Computed values

Cs2 F9 K1 Ni3 (space group P6<sub>3</sub>/mmc) was studied in r²SCAN, where its maximum local spin moment equals 1.740 μB.
Within GGA-PBEsol, cobalt aluminate (space group Fd-3m) is found to have a maximum local spin moment of 2.503 μB. In the lab, it shows an ordered moment of 1.9 μB (spinel, for Co, collinear, along [001]).
Mg1 Mn1 O1 S1 (space group Cm) was studied in PBEsol+U, where its maximum local spin moment equals 4.147 μB.
Cr1 Hf1 O6 Sr2 (space group C2/m) was studied in PBE+U, where its maximum local spin moment equals 2.060 μB.